Computed values

When Rb₃Y₂As₃O₁₂ (C2/c, No. 15) is calculated with DFT-r2SCAN, the electronic part of the relative permittivity at the r²SCAN level is 2.98.

When Zr₃HfO₈ (P1̄, No. 2) is calculated with DFT-r2SCAN, the electronic part of the relative permittivity at the r²SCAN level is 4.78.

We ran DFT-r2SCAN on Bi₂O₃ (bismuth oxide) (P3, No. 143) and found that its electronic part of the relative permittivity at the r²SCAN level is 4.59.

When CuLi₅O₃ (Cccm, No. 66) is calculated with DFT-r2SCAN, the electronic part of the relative permittivity at the r²SCAN level is 3.62.

When K₂O (potassium oxide) (P6₃/mmc, No. 194) is calculated with DFT-r2SCAN, the electronic part of the relative permittivity at the r²SCAN level is 3.09.

We ran DFT-r2SCAN on HfBaSe₃ (Pnma, No. 62) and found that its electronic part of the relative permittivity at the r²SCAN level is 7.53.

When ScF₃ (scandium fluoride) (P3₁21, No. 152) is calculated with DFT-r2SCAN, the electronic part of the relative permittivity at the r²SCAN level is 2.45.

We ran DFT-r2SCAN on GaMgLaTe₄ (I4̄, No. 82) and found that its electronic part of the relative permittivity at the r²SCAN level is 9.10.

When CaC₂ (calcium carbide) (P2, No. 3) is calculated with DFT-r2SCAN, the electronic part of the relative permittivity at the r²SCAN level is 6.30.

We ran DFT-r2SCAN on GeS₂ (germanium disulfide) (I4̄, No. 82) and found that its electronic part of the relative permittivity at the r²SCAN level is 3.61.

We ran DFT-r2SCAN on NaNbO₃ (sodium niobate) (Pna2₁, No. 33) and found that its electronic part of the relative permittivity at the r²SCAN level is 5.01.

When β-LiUO₆As is calculated with DFT-r2SCAN, the electronic part of the relative permittivity at the r²SCAN level is 3.23.

We ran DFT-r2SCAN on TiO₂ (titanium dioxide) (C2/c, No. 15) and found that its electronic part of the relative permittivity at the r²SCAN level is 3.81. As measured, TiO2 (rutile, P42/mnm) has an electronic permittivity of 7.37 (weighted mean over directions).

We ran DFT-r2SCAN on BaO (barium oxide) (P4̄3m, No. 215) and found that its electronic part of the relative permittivity at the r²SCAN level is 3.58. Experimentally, BaO (rocksalt, Fm-3m) has an electronic permittivity of 3.83.

We ran DFT-r2SCAN on InVO₄ (indium vanadate) (P3₁21, No. 152) and found that its electronic part of the relative permittivity at the r²SCAN level is 3.34.

We ran DFT-r2SCAN on YRb₂SbSe₂S₂ (R3̄m, No. 166) and found that its electronic part of the relative permittivity at the r²SCAN level is 6.80.